First-principles data

We ran DFT-r2SCAN on Ba2CaMg9 (R-3m) and found that its plasma frequency is 3.60 eV, its rms Fermi velocity is 4.43 ×10⁵ m/s, its resistivity times mean free path is 18.2 ×10⁻¹⁶ Ω m², its lowest plasma frequency is 3.35 eV, its highest plasma frequency is 3.72 eV and its resistivity times mean free path along best axis is 17.7 ×10⁻¹⁶ Ω m².
When C14 Laves phase TmRu2 is calculated with DFT-r2SCAN, the plasma frequency is 3.93 eV, the rms Fermi velocity is 3.19 ×10⁵ m/s, the resistivity times mean free path is 11.1 ×10⁻¹⁶ Ω m², the lowest plasma frequency is 3.59 eV, the highest plasma frequency is 4.54 eV and the resistivity times mean free path along best axis is 7.61 ×10⁻¹⁶ Ω m².